Computed values

hexagonal Rh<sub>3</sub>Ru<sub>7</sub> [No. 187] by LAK -> density of states within about 0.4 eV of the Fermi energy 0.961 states/eV per atom
orthorhombic Nb<sub>2</sub>AsP [No. 44], S<sub>As</sub> defect, 1 out of 9 by r2SCAN -> lattice parameter a 3.373 angstrom, b 3.407 angstrom, cell length c 11.60 angstrom, doped-site bond distance d<sub>avg</sub>, averaged over the 6 nearest neighbours 2.570 angstrom, per-atom volume change ΔV/V<sub>0</sub> -0.648 %